[GGA-PBE] MgZnSSe (P3m1), (0001) in-plane biaxial strain of +1%: strain along the (0001) plane normal = -0.696 %
[PBE+D3(BJ)] HfVSe4 (P-3m1), (0001) in-plane biaxial strain of +1%: strain along the (0001) plane normal = -0.632 %
[GGA-PBEsol] Ga2AlN3 (P3m1), (0001) in-plane biaxial strain of +4.5%: strain along the (0001) plane normal = -1.750 %
[PBE+D3(BJ)] WMoS2Se2 (P-6m2), (0001) in-plane biaxial strain of +1.5%: strain along the (0001) plane normal = -0.524 %
[GGA-PBEsol] Sc2AgTiN4 (P-6m2), -1% biaxial strain in the (0001) plane: strain along the (0001) plane normal = 0.762 %
[GGA-PBEsol] Sc12MnCoTe4 (P-62m), (0001) in-plane biaxial strain of +0.75%: strain along the (0001) plane normal = -0.591 %
[GGA-PBEsol] Ga2AlP3 (P3m1), +1.2% biaxial strain in the (0001) plane: strain along the (0001) plane normal = -0.576 %
[GGA-PBEsol] La4Zr3O12 (R-3), (0001) in-plane biaxial strain of +0.5%: strain along the (0001) plane normal = -0.503 %